Within TASK, C in place of Si close to the boundary between the SiO₂ film and the 4H-SiC(11-20) substrate (2.0 Å into the amorphous SiO2 from interface 2, at a site bonded to 1 C + 3 O) (remark: one site in one model; the same calculation in HSE06 missed its lab check) is found to have a thermodynamic charge-state transition energy (+1/0) measured from the valence band top of 4H-SiC of 0.78 eV.